First-principles data

formula	system	theory	distance from Ga to its nearest bonded C neighbour [Å]	largest bond length d(Ga–C) [Å]	distance from adsorbate Ga to the bonded surface O atom [Å]	vertical distance above the highest heavy atom of the adsorbate-free surface [Å]
TiO₂(101) (anatase, clean surface)	Ga atom (bonded to 3 C, and to O of the surface) of intact adsorbed GaEt3, coverage 0.86 per nm²	r²SCAN+rVV10	1.98	2.01	2.14	2.0